clean Ru(0001) compared with amorphous Al2O3 with an OH density of 7.2 nm⁻², initial uptake of tricarbonyl(trimethylenemethane)ruthenium after the inhibitor bis(dimethylamino)dimethylsilane (100 Pa; a layer with a one-molecule gap in each cell wherever it stays), precursor at 10 Pa by transition-state theory on optB88-vdW//r²SCAN+rVV10 (no better than guessing on published processes) (remark: r2SCAN+rVV10 missed its lab check on sticking probabilities; first steps on ideal surfaces, not a film's selectivity; one patch of a glass that a learned potential made; the limits are for a further step that takes 1 s or no time; the slab has a lower form; this approach missed its lab check on selectivity; uptake on Ru(0001) may be too high) => lower limit of log10 of the uptake rate on Ru(0001) over that on Al2O3 (150 °C) 3.3, upper limit of log10 of the uptake rate on Ru(0001) over that on Al2O3 (150 °C) 11.9